Calculated properties

OH-terminated α-cristobalite SiO2(101) with 4.9 single Si-OH groups per nm², band of the antisymmetric Mo-Cl stretch of Cl bonded to Mo (one mode per cell) at the reacting site after the step O-MoCl4* + AlMe3 → O-MoMeCl3* + AlMe2Cl (earlier: MoCl5 binds at O-H and loses Cl as HCl), 1.6 nm² per periodic cell
functional: PBEsol
remark: such values missed their lab check in r2SCAN+rVV10; the product may have lower forms; less sure, as it couples to atoms that were held
ω_harm: 383 cm⁻¹

polar orthorhombic hafnium oxide (Pca21), N–Zr defect pair (N(O)–Zr(Hf)), charge +3, at a 3-fold site of O, C1 symmetry, local vibrational mode: the 2nd highest of 2, mainly a stretch of O-N
functional: RPBE at r2SCAN's lattice
remark: its lab check passed, but had no case like this; may lie within the host's longitudinal optical band
harmonic vibrational wavenumber: 795 cm⁻¹

β-Si3N4(0001) with 6.0 NH2/nm² and 6.0 NH/nm², band of the antisymmetric Hf-N stretch of NH2 bonded to Hf (mixed with the rock of NH2 bonded to Hf; the lower in wavenumber of 2 such; one mode per cell) at the reacting site after the step N-H* + N-Hf(NH2)3* → (N)2Hf(NH2)2* + NH3 (earlier: HfCl4 binds at N-H and loses Cl as HCl, then NH3 replaces the grafted group's Cl with NH2, releasing HCl (three times)), 1.5 nm² per periodic cell
functional: PBEsol
remark: such values missed their lab check in r2SCAN+rVV10; the product may have lower forms
ω_harm: 483 cm⁻¹

clean Ru(0001) surface, band of the bend of CH bonded to two C, Pt and Ru (mixed with the twist of CH2 bonded to C and Ru; the 3rd highest in wavenumber of 8 such; one mode per cell) at the reacting site after the step Pt(MeCp)Me3 → C9H15Pt* + H* (Pt(MeCp)Me3 dissociates at a C-H bond of the ring's methyl), 1.0 nm² per periodic cell
functional: rev-vdW-DF2
remark: such values missed their lab check in r2SCAN+rVV10; the product may have lower forms
ω_harm: 1181 cm⁻¹

Si(100)-(2×1):H with one H bonded to each Si of every dimer, band of the antisymmetric Si-C stretch of CH3 bonded to Si (mixed with the rock of CH3 bonded to Si; one mode per cell) at the reacting site after the step Si-H* + SiMe3Cl → Si-SiMe3* + HCl, 1.2 nm² per periodic cell
functional: PBEsol
remark: the product may have lower forms
ω_harm: 671 cm⁻¹